DFT results

optB88-vdW predicts that InGaSb2 (space group R3m, #160) has a N(E) within ~0.2 eV of E_F of 0.050 states/eV per atom.

HISS predicts that Rb2NaCaF6 (space group Fm-3m) (remark: doubtful: a missing or small moment may come from starting with too little spin, or none) has a N(E) within ~0.2 eV of E_F of 1.397 states/eV per atom.

DFT (LDA) predicts that Cr3Si-type V3Pt (under biaxial strain of +2.4% in the (001) plane, other dimensions fixed) has a N(E) within ~0.2 eV of E_F of 1.475 states/eV per atom, a strain energy per atom of 26.54 meV per atom and an average in-plane stress (tensile positive) of 12.74 GPa.

hybrid DFT (HSE06) predicts that MgSc3Pd2 (space group P4/mmm, #123) has a N(E) within ~0.2 eV of E_F of 0.485 states/eV per atom, a Voigt–Reuss–Hill shear modulus of 42.37 GPa, a VRH-averaged elastic modulus E of 107.9 GPa, an elastic constant C11 of 155.3 GPa, an elastic constant C12 of 66.78 GPa and an elastic constant C13 of 51.63 GPa.

LDA (VWN) predicts that PtTe (space group R-3m, #166) (under biaxial strain of +1.6% in the (0001) plane, other dimensions fixed) has a N(E) within ~0.2 eV of E_F of 0.475 states/eV per atom and an average band velocity magnitude at E_F of 7.691 10⁵ m/s.

hybrid DFT (HSE06) predicts that IrCu3 (space group Pmmm, #47) has a N(E) within ~0.2 eV of E_F of 0.405 states/eV per atom, an average band velocity magnitude at E_F of 7.068 10⁵ m/s, a Voigt–Reuss–Hill shear modulus of 48.26 GPa, a VRH-averaged elastic modulus E of 132.4 GPa, a polycrystalline Poisson's ratio ν (Hill average) of 0.372 and a v_L (polycrystal) of 4.345 km s⁻¹.

DFT-PBEsol gives MgRh2NiC (space group P4/mmm) (-1.6% biaxial strain in the (110) plane) a N(E) within ~0.2 eV of E_F of 0.266 states/eV per atom, a strain energy per atom of 7.280 meV per atom and an average in-plane stress (tensile positive) of -6.109 GPa.

r2SCAN-L predicts that Hf2TiCN2 (space group I4/mmm, #139) (cell parameters taken from Hf2ZrCN2) has a N(E) within ~0.2 eV of E_F of 0.307 states/eV per atom.

DFT-PBEsol gives Hf2GaN (space group R3m, #160) (P = 10 GPa) a N(E) within ~0.2 eV of E_F of 0.330 states/eV per atom, an average band velocity magnitude at E_F of 5.235 10⁵ m/s, a Drude ħω_p (rms average over x, y and z) of 4.332 eV, an in-plane Drude plasma frequency of 4.713 eV, an ω_p ∥ c of 3.446 eV and a ⟨ρλ⟩ (orientational average) of 15.33 10⁻¹⁶ Ω m².

r2SCAN+rVV10 gives NbNi4 (space group I4/m, #87) a N(E) within ~0.2 eV of E_F of 1.137 states/eV per atom, a Drude ħω_p (rms average over x, y and z) of 2.894 eV, an in-plane Drude plasma frequency of 2.993 eV, an ω_p ∥ c of 2.683 eV, a ⟨ρλ⟩ (orientational average) of 12.84 10⁻¹⁶ Ω m² and a resistivity–mean free path product in the basal plane of 12.97 10⁻¹⁶ Ω m².

WC predicts that Mn4GaC (space group I422, #97) (remark: not the ground state; doubtful) has a N(E) within ~0.2 eV of E_F of 1.022 states/eV per atom.

DFT-PBEsol gives Nb4B2SnAs (space group P-6m2, #187) a N(E) within ~0.2 eV of E_F of 0.395 states/eV per atom, a Voigt–Reuss–Hill shear modulus of 108.3 GPa, a VRH-averaged elastic modulus E of 271.2 GPa, an elastic constant C11 of 288.9 GPa, an elastic constant C12 of 107.5 GPa and an elastic constant C13 of 136.4 GPa.